crystal; space group; case; theory; theoretical direct band gap [eV]
In1 N3 Sc2; P-3m1; -; DFT-PBE; 1.098
Y2Sc5InN8; Cmmm; +0.75% shear strain between [010] and [001]; DFT-HSE06; 1.496